[B2GP-PLYP-D3(BJ)//ωB97X-D3(BJ)] gas-phase dissociative electron attachment e⁻ + Si(nBu)Cl3 → Si(nBu)Cl2 + Cl⁻ (remark: not checked against measurements): thermodynamic energy threshold E_thr at 0 K = 1.23 eV
[scalar-relativistic r2SCAN] pair of neutral Al and Sr atoms in vacuum, lowest-energy spin-unrestricted solution found: ⟨S**2⟩ at r = 1.1 Å = 3.81, ⟨S**2⟩ at r = 1.2 Å = 0.80, ⟨S**2⟩ at r = 1.3 Å = 0.78, ⟨S**2⟩ at r = 1.4 Å = 0.78, ⟨S**2⟩ at r = 1.5 Å = 0.78, ⟨S**2⟩ at r = 1.6 Å = 0.78
[DFT-r2SCAN] HfZrO4 [Pc], C on O's site next to a vacancy of O, polar orthorhombic phase, Hf and Zr in alternate (001) planes, charge -2, on the O site with 2 Hf at 2.13 to 2.25 Å and 2 Zr at 2.13 to 2.26 Å and the O site with 2 Hf at 2.12 to 2.24 Å and 2 Zr at 2.15 to 2.26 Å, atom: Zr with 1 C at 2.10 Å and 5 O at 2.12 to 2.27 Å, 2.1 Å from the defect: ground-state Bader charge of Zr = 2.25 e, shift in the QTAIM atomic charge of Zr from its value in the defect-free crystal = -0.42 e
[optB88-vdW//rev-vdW-DF2] reaction MoCp(CO)2(NO)* → Mo(cyclo[CCHCHCHCH])(CO)2(NO)* + H* on Mo(110) precovered with 11.4 H per nm², A = 1.75 nm² (remark: the same calculation in rev-vdW-DF2 missed its lab check on clean surfaces' barriers; an adsorbed state may be short-lived; the barrier may be too high, as the path starts above the reactants' lowest state): activation energy (E_a) relative to the adsorbed reactant state = 1.83 eV
[dielectric-dependent range-separated hybrid r2SCAN] an adatom of O on free-standing monolayer SnSe (puckered) (remark: a further charge may be stable): maximum stable defect charge q_max = 2 e, most negative stable charge state = -2 e
[r2SCAN+rVV10//rev-vdW-DF2] the reaction SiH2Cl* → SiH2* + Cl* on Ni/Si-terminated NiSi(010) (axes b < a < c) (remark: not checked against measurements): ΔE_rxn (species adsorbed separately) = -0.92 eV
[PBEsol+SOC + Landauer transport] Σ13 (31-40) twin boundary in WC-type WC (remark: the same calculation in r2SCAN missed its lab check on pure metals' clean boundaries): areal resistance = 16.8 fΩ m², 1 − T̄ (T̄ = mean electron transmission probability) = 82.1 %, area-normalised Landauer conductance, G/A = 0.04880 ×10¹⁵ S/m²
[ωB97M-V//ωB97X-D3(BJ)] gas-phase TeH(NCO) fragmentation yielding TeH and NCO (remark: not checked against measurements): BDE at 0 K = 2.36 eV
[RPBE on rescaled rev-vdW-DF2 geometries] W-substituted C54-TiSi2(131) (one Ti site, 2.8 Å below the Si/Ti-terminated surface), c > b > a cell setting (remark: the same calculation in rev-vdW-DF2 missed its lab check on pure metals): E_sub (W replacing Ti, solid W and Ti as references) = 0.59 eV, energy of segregation from the corresponding site 4.6 Å deep to this site (negative if favorable) = 0.05 eV
[r2SCAN+rVV10] O adatom on clean Co(0001), θ = 1.19 nm⁻² (remark: this method missed its lab check): adsorption energy, negative when adsorption is favourable = -5.63 eV, adsorption energy relative to ½ O2 = -2.79 eV
[DFT-PBEsol] zinc-blende InP, Fe_In defect, charge state 0, 5 unpaired spins: d_Fe–P (4 nearest P) = 2.32 Å, Fe–P bond-stretching stiffness for each of the 4 P atoms closest to Fe = 4.8 eV/Å²
[RPBE//rev-vdW-DF2] splitting of chemisorbed SiHF3 into adsorbed SiF3 and a hydrogen adatom on Si-terminated Mo5Si3(110) (remark: the saddle is mainly another motion than the bond's breaking): apparent activation barrier, referenced to the gas-phase reactant = 0.40 eV